| formula | case | method | remark | result |
|---|---|---|---|---|
| (0001) surface of β-Si3N4 with NH2 and NH coverages of 6.0 and 6.0 nm⁻² | C atom (in a molecule with no bond to the surface; bonded to O and 2 C; one of 2 alike) of intact adsorbed 2,2,6,6-tetramethyl-3,5-heptanedione (enol), areal coverage of 0.67 per square nanometer | r2SCAN ΔSCF on r2SCAN+rVV10 geometries | not checked against measurements; less sure, as electrons probably drifted into a level that the hole pulls down | core-level C 1s binding-energy shift (relative to C bonded to O and 2 C in gaseous Hthd, a mean over 2 such atoms) -0.66 eV; final-state (screening) part of the C 1s shift (relative to C bonded to O and 2 C in gaseous Hthd, a mean over 2 such atoms) -0.75 eV |
| clean GaAs(110) surface | C atom (bonded to 3 H and Si; one of 6 alike) of intact adsorbed SiMe3(NHSiMe3), areal coverage of 0.74 per square nanometer | HSE06 ΔSCF on r2SCAN+rVV10 geometries | not checked against measurements | core-level C 1s binding-energy shift (relative to C bonded to 3 H and Si in gaseous SiMe3(NHSiMe3)) 0.04 eV |
| bare zinc-blende ZnS(110) | C atom (bonded to 3 H and Si; one of 3 alike) of intact adsorbed SiMe3Cl, areal coverage of 0.82 per square nanometer | HSE06 ΔSCF on r2SCAN+rVV10 geometries | not checked against measurements | C 1s XPS chemical shift vs. C bonded to 3 H and one Si in gas-phase TMCS -0.04 eV |
| TiN(111), with a full layer of NH in the places of the next N | C atom (bonded to 3 H and Al; one of 2 alike) of intact adsorbed AlMe2Cl, coverage 1.08 per nm² | RPBE ΔSCF on r2SCAN+rVV10 geometries | not checked against measurements; an idealized termination; a bond of the surface opens; the hole is probably overscreened in this small cell | C 1s CLS (reference: C bonded to 3 H and Al in AlMe2Cl gas, WF of the adsorbate-free surface added) -3.91 eV |
| clean monoclinic HfO2(-111) surface | C atom (in C5HF6O2; bonded to O and 2 C; one of 2 alike) of reacted hexafluoroacetylacetone (enol) (split into C5HF6O2 (on Hf) and H (on O)), areal coverage of 0.76 per square nanometer | PBEsol ΔSCF on r2SCAN+rVV10 geometries | not checked against measurements; other products may be lower; less sure, as electrons probably drifted into a level that the hole pulls down | core-level C 1s binding-energy shift (relative to C bonded to O and 2 C in gaseous Hhfac, a mean over 2 such atoms) -1.50 eV |
| pristine Ru(0001) | C atom (in CH3; bonded to 3 H, and to 3 Ru of the surface) of reacted AlMe2(OiPr) (split into C4H10AlO (on Ru) and CH3 (on Ru)), areal coverage of 0.99 per square nanometer | PBEsol ΔSCF on r2SCAN+rVV10 geometries | not checked against measurements; other products may be lower | C 1s core-level shift vs. C bonded to 3 H and Al in gaseous AlMe2(OiPr) (adsorbate-free surface work function added) -0.23 eV |
| SiO2 on a 4H-SiC(1-100) substrate | C atom (bonded to 4 Si at 1.85 to 2.14 Å; 3.0 Å from the defect's centre; 3.8 Å into the 4H-SiC from the interface) at a C vacancy (charge -2; 5.6 Å into the 4H-SiC from the interface) in a stack | r2SCAN ΔSCF on HSE06 geometries | atoms' shifts narrowly missed their lab check; one small model of the interface | EB(C 1s, with defect) − EB(C 1s, same atom without defect) -1.46 eV |
| bare wurtzite ZnO(10-10) surface | C atom (in C4H10AlO; bonded to 3 H and Al) of the adsorbed product of the step AlMe2(OiPr) → AlMe(OiPr)* + Me*, areal coverage of 0.75 per square nanometer | PBEsol ΔSCF on r2SCAN+rVV10 geometries | not checked against measurements; the product may have lower forms | C 1s XPS chemical shift vs. gas-phase DMAI (its C bonded to 3 H and Al) -0.91 eV |
| (101)-oriented α-cristobalite SiO2 with surface concentrations of 2.4 × 10¹⁴ OSi(CH3)3/cm² and 2.4 × 10¹⁴ OH/cm² | C atom (in a molecule with no bond to the surface; bonded to 2 H, C and Zn; one of 2 alike) of intact adsorbed ZnEt2, areal coverage of 0.61 per square nanometer | PBEsol ΔSCF on r2SCAN+rVV10 geometries | not checked against measurements; one of several forms of this termination | ΔEB(C 1s) vs. C bonded to 2 H, C and Zn in the free ZnEt2 molecule -1.28 eV |
| hydroxylated α-Al2O3(0001), with 15.3 bridging OH per nm² | C atom (in C4H10AlO; bonded to 3 H and C; one of 2 alike) of the adsorbed product of the step O-AlEt2* + H2O2 → O-AlEt(OEt)* + H2O (earlier: AlEt3 monomer binds at O-H and loses Et as C2H6), coverage 0.73 per nm² | PBEsol ΔSCF on r2SCAN+rVV10 geometries | not checked against measurements; the product may have lower forms | EB(C 1s) − EB(C 1s of C bonded to 3 H and C in gaseous AlEt3) -1.54 eV |
| hydrogen-free diamond(100) (2×1) symmetric-dimer surface | C atom (in C4H12NSi; bonded to 3 H and N; one of 2 alike) of reacted SiMe3(NMe2) (split into C4H12NSi (on C) and CH3 (on C)), areal coverage of 0.99 per square nanometer | r2SCAN ΔSCF on r2SCAN+rVV10 geometries | not checked against measurements; other products may be lower | XPS chemical shift of C 1s with respect to C bonded to 3 H and one N in gaseous (dimethylamino)trimethylsilane -0.15 eV; initial-state component of the C 1s chemical shift with respect to C with one N and 3 H neighbours in N,N-dimethyltrimethylsilylamine vapour 1.33 eV; relaxation contribution to the C 1s XPS chemical shift (referenced to C with 3 H and one N as bonded neighbors in TMSDMA vapor) -1.48 eV |
| Si0.5Ge0.5(100) with Si–OH and Ge–H on every dimer, alternating sides along the dimer row | C atom (in C11H24N3Zr; bonded to 3 H and N; one of 6 alike) of reacted ZrCp(NMe2)3 (turned into C11H24N3Zr (with H from the slab, on O)), areal coverage of 0.82 per square nanometer | r2SCAN ΔSCF on r2SCAN+rVV10 geometries | not checked against measurements; one random arrangement of the alloy; other products may be lower | shift in C 1s binding energy from that of C bonded to 3 H and N in tris(dimethylamido)cyclopentadienylzirconium vapour -0.67 eV; initial-state part of the C 1s shift (relative to C bonded to 3 H and N in gaseous ZrCp(NMe2)3) 0.32 eV; final-state (screening) component of the C 1s core-level shift relative to C bonded to 3 H and one N neighbour in gaseous cyclopentadienyltris(dimethylamino)zirconium -0.99 eV |
| bare Ni(111) | C atom (in C2H5; bonded to 2 H and C, and to 3 Ni of the surface) of the adsorbed product of the step ZnEt2 → ZnEt* + Et*, coverage 1.20 per nm² | PBEsol ΔSCF on r2SCAN+rVV10 geometries | not checked against measurements; the product may have lower forms | C 1s CLS (reference: C bonded to 3 H and C in gas-phase Et2Zn, work function φ of the adsorbate-free surface added) -0.93 eV |
| pristine Cu(111) | C atom (in C11H10Co2O5; bonded to O and Co, and to Cu of the surface; C-O 1.17 Å, C-Co 1.84 Å, C-surface Cu 2.05 Å; one of 2 alike) of the adsorbed product of the step CCTBA → CO* + C11H10Co2O5* (CCTBA dissociates at its Co-C bond), areal coverage of 1.14 per square nanometer | RPBE ΔSCF on r2SCAN+rVV10 geometries | not checked against measurements; the product may have lower forms | core-level C 1s binding-energy shift (relative to C bonded to O and Co in gaseous CCTBA, a mean over 6 such atoms, after adding the adsorbate-free surface's work function) -2.35 eV |
| bare W(110) | C atom (bonded to H and 2 C, and to 2 W of the surface) of intact adsorbed RuCp2, coverage 0.88 per nm² | r2SCAN ΔSCF on r2SCAN+rVV10 geometries | not checked against measurements; partly dissociated, with a bond stretched by over 18% | vacuum-referenced C 1s binding-energy shift (work function of the adsorbate-free surface added) vs. C bonded to H, 2 C and Ru in gas-phase bis(cyclopentadienyl)ruthenium -0.77 eV; initial-state part of the C 1s shift (relative to C bonded to H, 2 C and Ru in gaseous RuCp2, after adding the adsorbate-free surface's work function) 1.93 eV; final-state (screening) part of the C 1s shift (relative to C bonded to H, 2 C and Ru in gaseous RuCp2, after adding the adsorbate-free surface's work function) -2.70 eV |
| pristine Mo(110) | C atom (bonded to 3 H and Hf, and to 3 Mo of the surface) of intact adsorbed Hf(MeCp)2Me(OMe), areal coverage of 0.65 per square nanometer | PBEsol ΔSCF on r2SCAN+rVV10 geometries | not checked against measurements; partly dissociated, with a bond stretched by over 18%; at best metastable, as a reacted form is lower | core-level C 1s binding-energy shift (relative to C bonded to 3 H and Hf in gaseous Hf(MeCp)2Me(OMe), after adding the adsorbate-free surface's work function) 1.46 eV |
| bare monoclinic ZrO2(-111) | C atom (in C9H21O3Ti; bonded to H, O and 2 C; one of 3 alike) of reacted Ti(OiPr)4 (split into C9H21O3Ti (on O and Zr) and C3H7O (on Zr)), coverage 0.56 per nm² | HSE06 ΔSCF on r2SCAN+rVV10 geometries | not checked against measurements; other products may be lower | core-level C 1s binding-energy shift (relative to C bonded to H, O and 2 C in gaseous Ti(OiPr)4) -0.19 eV |
| bare MgO(100) | C atom (bonded to 3 H and N; one of 8 alike) of intact adsorbed Sn(NMe2)4, coverage 0.71 per nm² | HSE06 ΔSCF on r2SCAN+rVV10 geometries | not checked against measurements | C 1s BE shift vs. C bonded to 3 H and N in Sn(NMe2)4(g) -0.78 eV |
| distorted form of the adsorbate-free c-TaN(100) surface | C atom (bonded to O and Co, and to Ta of the surface; one of 4 alike) of intact adsorbed dicobalt hexacarbonyl tert-butylacetylene, areal coverage of 0.65 per square nanometer | RPBE ΔSCF on r2SCAN+rVV10 geometries | not checked against measurements; the thin slab distorts; the surface is metastable, as it has a lower form; a lower magnetic state wasn't used; partly dissociated, with a bond stretched by over 18%; the slab is probably too thin, so it may be 0.4 eV off | core-level C 1s binding-energy shift (relative to C bonded to O and Co in gaseous CCTBA, a mean over 6 such atoms, after adding the adsorbate-free surface's work function) -4.81 eV |
| clean Cu2O(111) surface | C atom (in C11H19O2; bonded to O and 2 C; one of 2 alike) of reacted 2,2,6,6-tetramethyl-3,5-heptanedione (enol) (split into C11H19O2 (on Cu) and H (on O)), areal coverage of 0.81 per square nanometer | PBEsol ΔSCF on r2SCAN+rVV10 geometries | not checked against measurements; another termination may be more stable; the surface is metastable, as it has a lower form; includes a rearrangement of the slab; other products may be lower; less sure, as electrons probably drifted into a level that the hole pulls down | core-level C 1s binding-energy shift (relative to C bonded to O and 2 C in gaseous Hthd, a mean over 2 such atoms) -0.69 eV |
| non-crystalline InGaZnO4 carrying 6.9 OH per nm² of surface | C atom (in C12H33N4Zr; bonded to 3 H and N; one of 4 alike) of reacted Zr(NEtMe)4 (turned into C12H33N4Zr (with H from the slab, on Ga and O)), areal coverage of 0.43 per square nanometer | HSE06 ΔSCF on r2SCAN+rVV10 geometries | not checked against measurements; one small patch, and a learned potential made the glass; the surface is metastable, as it has a lower form; other products may be lower | carbon 1s core-level binding-energy shift relative to gas-phase TEMAZ C bonded to 3 H and N, averaged over 4 atoms -0.84 eV |
| pristine Al(111) | C atom (in CH3; bonded to 3 H, and to Al of the surface) of the adsorbed product of the step Pt(MeCp)Me3 → Pt(MeCp)Me2* + Me*, areal coverage of 0.91 per square nanometer | PBEsol ΔSCF on r2SCAN+rVV10 geometries | not checked against measurements; the product may have lower forms | core-level C 1s binding-energy shift (relative to C bonded to 3 H and C in gaseous Pt(MeCp)Me3, after adding the adsorbate-free surface's work function) -3.49 eV |
| bare rutile TiO2(110) | C atom (in C3H9Si; bonded to 3 H and Si; C-Si 1.86 Å; one of 2 alike) of the adsorbed product of the step SiMe3(NMe2) → SiMe3* + NMe2*, coverage 0.87 per nm² | HSE06 ΔSCF on r2SCAN+rVV10 geometries | not checked against measurements; the product may have lower forms | XPS chemical shift of C 1s with respect to C bonded to 3 H and one Si in gaseous (dimethylamino)trimethylsilane -0.13 eV |
| Ir(111), with a quarter layer of O in fcc hollows (2×2) | C atom (in C9H15Pt; bonded to H, 2 C and Pt; one of 3 alike) of the adsorbed product of the step Pt(MeCp)Me3 → C9H15Pt* + H* (Pt(MeCp)Me3 dissociates at a C-H bond of the ring's methyl), coverage 0.98 per nm² | r2SCAN ΔSCF on r2SCAN+rVV10 geometries | not checked against measurements; the product may have lower forms | core-level C 1s binding-energy shift (relative to C bonded to H, 2 C and Pt in gaseous Pt(MeCp)Me3, C-C 1.43 Å, C-Pt 2.33 Å, after adding the adsorbate-free surface's work function) 0.27 eV; initial-state part of the C 1s shift (relative to C bonded to H, 2 C and Pt in gaseous Pt(MeCp)Me3, C-C 1.43 Å, C-Pt 2.33 Å, after adding the adsorbate-free surface's work function) 2.05 eV; final-state (screening) part of the C 1s shift (relative to C bonded to H, 2 C and Pt in gaseous Pt(MeCp)Me3, C-C 1.43 Å, C-Pt 2.33 Å, after adding the adsorbate-free surface's work function) -1.78 eV |